CF3CCHC(CF3)O* on Al/Cu-terminated θ-CuAl2(101)
functional: rev-vdW-DF2
shortest bond from adsorbate O to surface Al: 1.88 Å
shortest bond from adsorbate C to surface Al: 2.01 Å
shortest bond from adsorbate C to surface Cu: 2.09 Å
O-C bond length within the adsorbate: 1.39 Å
longest C-C bond length within the adsorbate: 1.50 Å
longest C-F bond length within the adsorbate: 1.39 Å